calcium platinum boride (CaPt3B) (P4mm, #99) by HSEsol -> calculated band gap 0.00 eV
strontium scandium antimonide (SrScSb) (I4/mmm, #139) by revTPSS -> density of states within about 0.2 eV of the Fermi level 1.287 states/eV per atom